Simulation summary

We ran HSE06 on Si on Hf's site next to Ta on Hf's site in monoclinic HfO2 [P21/c] (charge 0, spin 1/2, about C1 symmetry, nucleus: O with 1 Si at 1.67 Å and 2 Hf at 2.13 to 2.18 Å, 1.67 Å from the atom with the most spin) and found that its smallest-magnitude principal value of the ¹⁷O hyperfine tensor is -57.7 MHz, its oxygen-17 hyperfine interaction tensor eigenvalue with the middle absolute value is -59.1 MHz, its ¹⁷O HFC principal value Aii (greatest in magnitude) is -85.2 MHz and its core spin-polarisation contribution to A_iso(¹⁷O) is 5.66 MHz.
We ran r²SCAN on HSE06 geometries on the N_O–Al_In center in bixbyite diindium trioxide [#206] (charge +2, spin 1/2, on the In site with 6 O at a mean 2.19 Å, about C1 symmetry, nucleus: In with 5 O at 2.10 to 2.17 Å, 3.04 Å from the atom with the most spin) (remark: the isotropic part lacks core polarization) and found that its isotropic part of the ¹¹⁵In hyperfine interaction is -23.6 MHz and its ¹¹⁵In dipolar hyperfine coupling T (A∥ = A_iso + 2T) is 4.10 MHz.
We ran G0W0 from r²SCAN + r²SCAN relaxation energies on the point defect P_Mg in magnesium aluminium oxide spinel (remark: the host's gap may be too narrow; not converged with the cell's size; not checked against measurements) and found that its E(-/0) - E_VBM is 6.36 eV.
We ran HSE06 ΔSCF on r²SCAN+rVV10 geometries on a surface Zr atom (bonded to 6 O, and to F of the adsorbate; 1.2 Å below the adsorbate-free surface's top heavy atom) beside intact adsorbed SF6 on bare (-111) surface of monoclinic ZrO2 (coverage 0.75 per nm²) (remark: its lab check passed, but had no case like this; its calibration, in a metal, may not carry over; less sure for a transition metal in a compound) and found that its EB(Zr 3d5/2) (adsorbate-free surface E_vac = 0, calibrated to one experimental line) is 186.97 eV.
We ran harmonic transition-state theory on optB88-vdW//rev-vdW-DF2 on the reaction CH3N(CH)CH2* → CH3N(CH)CH* + H* on Pt(111) (remark: the same calculation in rev-vdW-DF2 missed its lab check on barriers) and found that its log10 of the forward rate constant in s⁻¹ at 200 °C is 5.9, its log10 of the forward rate constant in s⁻¹ at 300 °C is 7.2, its log10 of the forward rate constant in s⁻¹ at 400 °C is 8.0 and its 300 °C reverse rate constant per site at unit coverages, log10(k/s⁻¹) is 7.2.
When C migration along a Σ3 [1-10](111) symmetric tilt boundary of bcc-W is calculated with PBEsol (remark: the same calculation in r2SCAN missed its lab check), the activation energy for migration of interstitial C along [1-10] is 2.63 eV and the activation energy for migration of interstitial C along [11-2] is 2.63 eV.
We ran HSE06 on Ag on Be's site in wurtzite BeO [P63mc] and found that its q_min (lowest stable charge state) is -3 e.
We ran PBEsol on a 6-atom Au cluster on α-cristobalite SiO2(101) with 2.4 OSiMe3 and 2.4 OH per nm² (lowest form found, unreacted with the surface) (remark: the same calculation in r2SCAN+rVV10 missed its lab check; may include a change of the surface itself; an atom lies within the surface; includes the cost of raising sunken adatoms to the surface) and found that its per-atom dissociation energy of the supported cluster into isolated adatoms is 1.92 eV and its dissociation energy for loss of one atom as an isolated adatom is 3.11 eV.
When the point defect H_i in zinc-blende gallium monophosphide [#216] (net spin 0 μB at charge +1 and 1 μB at charge 0, in a metastable form at charge +1) is calculated with r2SCAN (remark: one charge is never the lowest (negative U); such values missed their lab check), the emission bandwidth at 0 K for electron capture by a center of charge +1 is 0.18 eV and the free-to-bound emission linewidth at 0 K (hole capture in charge state 0) is 0.18 eV.
When the elementary step Mo(NH3)P(PF3)* → MoP(PF3)* + NH3* on the Mo/N termination of β-Mo2N(001) is calculated with optB88-vdW//rev-vdW-DF2 (remark: the same calculation in rev-vdW-DF2 missed its lab check), the activation barrier relative to the adsorbed reactant is 0.68 eV.
When a bilayer of boron phosphide on MoSSe (S-Mo-Se from the bottom) sliding from AbA Ba to AbA Cb stacking (sites lettered from the bottom, anions in capitals, strained to a common lattice) is calculated with LDA (remark: not checked against measurements; the LDA lacks long-range dispersion), the interlayer binding energy (in AbA Cb stacking) is 13.48 meV/Å².
We ran HSE06 ΔSCF on r²SCAN+rVV10 geometries on a C atom (bonded to H and 2 C, and to Zn of the surface) of intact adsorbed Pt(MeCp)Me3 on am-InGaZnO4 with a surface OH concentration of 6.9 per nm² (coverage 0.86 per nm²) (remark: its lab check passed, but had no case like this; one small patch, and a learned potential made the glass; the surface is metastable, as it has a lower form; partly dissociated, with a bond stretched by over 18%; a bond of the surface opens) and found that its EB(C 1s) (adsorbate-free surface E_vac = 0, calibrated to one experimental line) is 288.90 eV.
When gaseous SO2I2 (name: diiododioxosulfur) is calculated with G0W0@ωB97X-D3(BJ)//ωB97X-D3(BJ) (remark: not checked against measurements), the ionisation energy of occupied level 13, counted from the highest, degenerate levels grouped is 22.5 eV, the ionisation energy of occupied level 14, counted from the highest, degenerate levels grouped is 23.7 eV, the ionisation energy of occupied level 15, counted from the highest, degenerate levels grouped is 32.0 eV and the ionisation energy of occupied level 16, counted from the highest, degenerate levels grouped is 34.8 eV.
When the reaction Si-H* + Ti(C5Me5)(OMe)3 → Si-Ti(C5Me5)(OMe)2* + MeOH (ligand exchange on a hydrogen-ended surface) on H/Si(100)-(2×1) with one H at each end of every dimer (1.18 nm² cell) is calculated with r²SCAN+rVV10 (remark: its k-points omit Γ, so the gap may be too wide), the top of the slab's occupied states referenced to vacuum before the step is -5.26 eV, the energy of the slab's lowest unoccupied state relative to the vacuum level before reaction is -3.56 eV, the highest occupied level of the slab relative to the vacuum level after the reaction and removal of any gaseous product is -4.00 eV and the lowest unoccupied energy level of the product slab with respect to vacuum, without any gaseous by-product is -2.32 eV.
We ran r²SCAN+rVV10 on layered hexagonal (held flat) ZnS with Cd on 33.3% of the cation sites (stress-free, one quasi-random Zn32Cd16S48 cell) (remark: not checked against measurements) and found that its cell length a is 4.082 Å and its lattice constant c is 5.801 Å.
We ran PBEsol on rescaled r²SCAN geometries on one nitrogen atom introduced into the amorphous W4N structure (in one cell, at the most stable site, with nearby atoms W 2.03, W 2.04, W 2.05, W 2.05, W 2.16 Å away, without zero-point energy) (remark: not checked against measurements; a learned potential made the glass) and found that its dissolution energy per atom from gaseous N2 at the most stable site is -1.88 eV.
We ran HSE06 on r²SCAN geometries on an O atom (bonded to 1 In and 2 Ga; 2.68 Å from the defect) at interstitial H (charge -1; as H on metal; nearest metals Ga at 1.6 Å, In at 2.3 Å, In at 2.9 Å, In at 3.5 Å and In at 3.6 Å) in amorphous indium gallium oxide with an atomic In:Ga ratio of 2:1 (remark: such values missed their lab check; a learned potential made the glass; usually not the lowest form at this charge; includes a lasting rearrangement of the glass) and found that its ¹⁷O quadrupole coupling constant (C_Q) is 4.94 MHz.
We ran PBE0-D3(BJ)//ωB97X-D3(BJ) on the product complex of the gas-phase abstraction Ru(C2H5)Cp(CO)2 + O → Ru(CH3CH)Cp(CO)2 + OH (triplet) (remark: not checked against measurements) and found that its enthalpy relative to the separated reactants at 298 K is -66.5 kJ mol⁻¹.
We ran r²SCAN+rVV10 on a near-interface hydrogen interstitial in a-Al2O3/ML-MoS2 (2.4 Å into the amorphous Al2O3 from interface 1, bonded to 1 O at charge +1, bonded to 1 H at charge -1, Fermi level at the VBM of monolayer MoS2, against H2 molecules) (remark: one site in one model; not checked against measurements) and found that its formation energy for a defect charge of 0 is 2.12 eV.
We ran HSE06 on Mn on B's site in BN [F-43m] (charge +1, spin 1/2, about D2d symmetry, nucleus: B with 4 N at 1.55 to 1.57 Å, 4.44 Å from the atom with the most spin, mean of 4 alike) and found that its ¹¹B quadrupolar coupling constant CQ is -0.16 MHz and its spin density integrated over the atom's Voronoi cell is 0.000 electrons.
When a HfSe2-supported SnSSe layer (Se-Sn-S bottom to top) in AbC CbA registry (sites lettered from the bottom, anions in capitals, strained to a common lattice) is calculated with HSE06-D3(BJ) on r²SCAN+rVV10 geometries (remark: not checked against measurements), the Δφ (electrostatic potential in vacuum, above minus below) is -276.4 mV.
When an O atom (bonded to 3 Ga at 1.82 to 2.00 Å) (the lower in coupling of 2 such) in Ga2O3 in the amorphous phase (defect-free, quenched sample 7) is calculated with r²SCAN with semicore states (remark: such values missed their lab check; a learned potential made the glass), the ¹⁷O quadrupole coupling constant (C_Q) is 5.91 MHz.
When intact adsorbed acetylacetone (enol) on fluorinated ZnO(10-10) surface of wurtzite, 11.9 F per nm² (coverage 0.75 per nm²) is calculated with r²SCAN on r²SCAN+rVV10 geometries (remark: the surface is metastable, as it has a lower form; at best metastable, as a reacted form is lower; a bond of the surface opens), the E_vac(with adsorbate) − E_vac(without adsorbate) is -1.54 eV.
We ran r2SCAN on the Ti_Si substitutional defect at the (111) twin boundary in MnP-type NiSi (one solute atom per 1.14 nm²) (remark: not checked against measurements; the cut leaves faces that lie above the crystal's plain ones) and found that its solute-induced change in the work of separation per solute atom in the Rice-Wang model, solute staying where cleavage leaves it (negative = embrittling) is -0.27 eV, its Δ(2γ_int), solute left at its as-cleaved site is -0.04 J m⁻² and its as-cleaved fracture-surface segregation energy relative to substitutional solute in bulk NiSi (negative = attractive) is -0.70 eV.